DFT results

| Formula | Space group | Case | Theory | Remark | Result |
|---|---|---|---|---|---|
| α-cristobalite SiO2(101) surface with 4.9 single silanols/nm² | - | etch step (*O)3SiH + HF(g) → (*O)2SiHF + *OH (HF breaking the Si-O back bond), 1.63 nm² supercell | transition-state theory on HSE06-D3(BJ)//r²SCAN+rVV10 with a ωB97M-V cluster correction | r2SCAN+rVV10 missed its lab check on barriers | log₁₀ of the barrier-crossing rate (s⁻¹ per free site) from the gas phase at 250 °C and 1 Torr -6.0; log₁₀ of the barrier-crossing rate (s⁻¹ per free site) from the gas phase at 600 °C and 1 Torr -2.6; log10 of the rate constant in s⁻¹ for passage from the adsorbed state through the TS at 25 °C -12.7; log10 of the rate constant in s⁻¹ for passage from the adsorbed state through the TS at 250 °C -2.0; log10 of the rate constant in s⁻¹ for passage from the adsorbed state through the TS at 600 °C 3.7 |
| cyclo[C(C(C)(CH3))CHCHC(CH2)CHCH] adsorbed on Ru(10-11) | - | - | rev-vdW-DF2 | - | q_ads (Bader) -1.07 e; ΔΦ_ads at an area of 1.59 nm² per adsorbate -0.72 eV; wavenumber of the stiffest harmonic adsorbate mode 3063 1/cm |
| an O vacancy in a stack of monoclinic HfO2(010) between TiN(001) electrodes with 3.7 more O per nm² | - | 7.0 Å from the electrode's outer plane at interface 2, in the monoclinic HfO2, at a site bonded to 4 Hf, 9.4×10¹³ per cm² | r2SCAN | one site in one model; the defect moves or rebonds away from this site; includes another atom's leaving its site; only metastable here | number of electrons donated to the metal gate by the defect, Bader partitioning 1.10; shortest cross-vacancy Hf-Hf distance 3.44 Å |
| amorphous In-Ga-Zn oxide (In:Ga:Zn = 10:1:1) | - | O atom (bonded to 4 In; 2.76 Å from the defect) at an O vacancy holding two H (charge +2; as one H on metal and a hydroxyl; the missing O was bonded to 4 In; nearest metals In at 2.1 Å, In at 2.2 Å, In at 2.3 Å, In at 2.3 Å and In at 3.4 Å) | HSE06 on r²SCAN geometries | such values missed their lab check; a learned potential made the glass | ¹⁷O quadrupolar coupling constant C_Q -3.02 MHz |
| monoclinic ordered In0.125Al0.875N | Cm, #8 | silver-on-aluminum substitution (AgAl), ordered alloy, Wyckoff position 2a, coordinated by 4 N at an average distance of 1.91 Å | r²SCAN with HSE06 band edges + a polaron self-interaction correction | - | zero-phonon line for electron capture in charge state -1 1.89 eV; Franck–Condon shift for electron capture at charge -1 0.61 eV; mean phonon energy ħω for electron capture at q = -1 74 meV; lower-bound Huang-Rhys factor for capture of an electron by the defect with charge -1 8.2; classical barrier for nonradiative electron capture in the -1 charge state 0.68 eV; FWHM at room temperature of the luminescence from electron capture by a centre of charge -1 0.53 eV |
| a 5-layer stack of GaS in AbbA BccB CaaC AbbA BccB stacking | - | sites lettered from the bottom, anions in capitals | r²SCAN+rVV10 | - | van der Waals gap between the facing atomic planes of layers 1 and 2 from the bottom 3.187 Å; van der Waals gap between the facing atomic planes of layers 2 and 3 from the bottom 3.180 Å; van der Waals gap between the facing atomic planes of layers 3 and 4 from the bottom 3.180 Å; van der Waals gap between the facing atomic planes of layers 4 and 5 from the bottom 3.188 Å |
| bare monoclinic WO3(001) substrate | - | ordered monolayer of the thiol C11H22S (R-SH → RS* + H*, R = undec-10-enyl, H* on a surface anion), molecular coverage 3.69 nm⁻², 2 per periodic cell | rev-vdW-DF2 | protons moved, so the layer isn't quite the equation's product | total number of gauche linkages in the tails 0 per cell; average number of bonds anchoring the adsorbate to the surface 1 per molecule; average distance from the adsorbate's S to the surface W atoms it is bonded to 2.86 Å |
| gaseous InMe(dmae)⁻ | - | singlet, anion of: (2-dimethylaminoethoxo)(methyl)indium | ωB97X-D3(BJ) | - | distance from the indium centre to a ligand carbon atom 2.308 Å; r(In-O) 2.191 Å; r(In-N) 2.837 Å; θ(C–In–N) 87 degrees; θ(C–In–O) 95 degrees; θ(N–In–O) 70 degrees |
| amorphous CaMgSi2O6 | - | reaction Ca-O + H2O → Ca-OH + H-O of one molecule with one Ca-O bond, mean over 2 typical bonds | r²SCAN+rVV10 | barely checked against measurements; a learned potential made the glass; probably about 0.2 eV too low, to judge by coupled cluster on molecules; the search is unsure in glasses with a metal; many such bonds gave no path; the molecule may have easier ways to react; at some sites the attacked bond doesn't fully break | reaction barrier measured from the free molecule and the empty glass 1.06 eV |
| pristine W(110) | - | Mo(CO)6 adsorbed on a full inhibitor layer of N,N-dimethylaniline (bound by PhNMe2 → C8H10N* + ½ H2; 2.0 per nm²), lateral cell area 1.48 nm², under 10 Pa of gas | transition-state theory on optB88-vdW//r²SCAN+rVV10 | not checked against measurements; with estimated vibrations | log10 of the fractional coverage of physisorbed or chemisorbed intact molecules in equilibrium with the gas at 250 °C, not counting reactions -9.3 |
| Re | P63/mmc | Ga on Re's site at the I2 stacking fault on (0001) | PBEsol on r²SCAN geometries | not checked against measurements; the reference site may not be converged | segregation energy at the site closest to the fault plane (negative = bound) 0.156 eV; segregation energy at the lowest-energy site near the fault (negative = bound) -0.007 eV |
| otherwise hydrogen-saturated 2×1 silicon (001) surface | - | band of the symmetric Ge-H stretch of GeH3 bonded to Ge (one mode per cell) at the reacting site after the step Ge2H6(g) → GeH3* + GeH3* (at neighbouring atoms of two dimers in one row (bare Si and bare Ge)), 2.4 nm² supercell | PBEsol | not checked against measurements; the product may have lower forms | surface-normal component of the infrared intensity per cell 0.0 km/mol |
| a-In2O3 | - | O atom (bonded to 4 In at 2.06 to 2.22 Å), undefected host, quenched structure no. 2 | LAK on r²SCAN geometries | such values missed their lab check; a learned potential made the glass | ¹⁷O quadrupolar coupling constant C_Q -2.36 MHz |
| an isolated pair of neutral He and Sr atoms | - | lowest electronic state found, relative to the separate atoms | scalar-relativistic MP2 | not checked against measurements | pair potential V(r) at r = 1.3 Å 9.061 eV; pair potential V(r) at r = 1.4 Å 6.407 eV; pair potential V(r) at r = 1.5 Å 4.543 eV; pair potential V(r) at r = 1.6 Å 3.247 eV; pair potential V(r) at r = 1.8 Å 1.741 eV; pair potential V(r) at r = 2 Å 1.030 eV |
| single copper solute atom on a substitutional site 4.4 Å below the (110) surface of molybdenum | - | - | rev-vdW-DF2 | this method missed its lab check on pure metals | Cu_Mo defect formation energy with chemical potentials from solid Cu and solid Mo 1.08 eV |
| HfF4(100) surface | - | reaction Hf(C2H5)2* + 2 F* → Hf vacancy + HfF2(C2H5)2(g) at a top Hf atom (originally bonded to 6 F), surface unit cell of 1.52 nm² | rev-vdW-DF2//r²SCAN+rVV10 | not checked against measurements | etch product desorption energy 2.42 eV |
| formation of neutral [Ba(OH)2(H2O)5] plus H2O and H⁺ from the [Ba(OH)(H2O)7]⁺ cation in water | - | - | ωB97M-V/SMD//B3LYP-D4 with 12 explicit outer waters | this method missed its lab check; the method's mean absolute error on like measurements is 1.6 log units | −log₁₀ K_a (T = 25 °C) 15.5; standard Gibbs free energy change for the reaction at 25 °C 88.7 kJ mol⁻¹ |
| Si(CH3)3Cl(ads) on clean Rh(111) | - | coverage 1.01 per nm², reacted: split into SiC2H6 (on Rh), CH3 (on Rh) and Cl (on Rh), 1 Si-C and 1 Si-Cl bonds opened | rev-vdW-DF2 | the same calculation in r2SCAN+rVV10 missed its lab check; other products may be lower | E_ads for reactive adsorption from the gas phase (negative if exothermic) -1.65 eV |
| the reaction SiBrI* → SiI* + Br* on Si-terminated C54-TiSi2(111) | - | - | harmonic transition-state theory on r²SCAN+rVV10//rev-vdW-DF2 | the same calculation in rev-vdW-DF2 missed its lab check on barriers; the saddle has no imaginary mode on a rigid slab | decadic logarithm of the forward rate coefficient in s⁻¹ at 200 °C 6.9; decadic logarithm of the forward rate coefficient in s⁻¹ at 300 °C 7.8; decadic logarithm of the forward rate coefficient in s⁻¹ at 400 °C 8.5; log10 of the backward rate constant in site⁻¹ s⁻¹ at 300 °C and unit coverages 7.9 |
| Ir self-diffusion along the coincidence interface of Ir(111) with N-terminated wurtzite AlN(000-1) | - | lattices matched 4:3 by surface cells, in-plane rotation 30°, AlN lattice strained to fit by 1% and 1% | PBEsol | the same calculation in r2SCAN missed its lab check; an idealized interface | E_a along [-101], with any defect formation energy included 2.81 eV; E_a along [1-21], with any defect formation energy included 2.81 eV; activation energy difference relative to bulk diffusion, along the easiest direction -1.89 eV |
| gaseous RhCl(CO) | - | name: carbonylchlororhodium | ωB97X-D3(BJ) | a ground state's spin is unsure | r(Rh-Cl) 2.280 Å; r(Rh-C) 1.919 Å; θ(C–Rh–Cl) 180 degrees |
| Hf0.5Zr0.5O2 (polar orthorhombic Pca2₁) doped with Al on 6.25% of the cation sublattice and charge-balanced by vacancies on 1.56% of O sites | - | (111)-oriented film at 0% biaxial strain, single Hf15Zr15Al2O63 special quasirandom structure | HSE06 on r²SCAN+rVV10 geometries | not checked against measurements | calculated band-gap energy (counting any defect levels) 5.18 eV |
| an isolated pair of neutral O and Mg atoms | - | lowest electronic state found, relative to the separate atoms | scalar-relativistic PBE0 | not checked against measurements | pair potential V(r) at r = 0.7 Å 88.14 eV; pair potential V(r) at r = 0.8 Å 57.21 eV; pair potential V(r) at r = 0.9 Å 38.44 eV; pair potential V(r) at r = 1 Å 24.65 eV; pair potential V(r) at r = 1.1 Å 14.19 eV; pair potential V(r) at r = 1.2 Å 7.253 eV |
| Si cluster model SiH2(OH)-SiH2SiH3 undergoing Si-Si oxidation by aqueous peroxyacetic acid | - | microsolvated by 3 additional H2O, c(etchant) = 1 mol/L, oxidation in multiple steps | r²SCAN-D4/SMD//B3LYP-D4 | this method missed its lab check | Gibbs free energy barrier at 25 °C (largest rise from the reactants or any preceding minimum) 60.3 kJ mol⁻¹; log10 of the Eyring rate constant per bond (s⁻¹) at 25 °C and 1 M etchant 2.2 |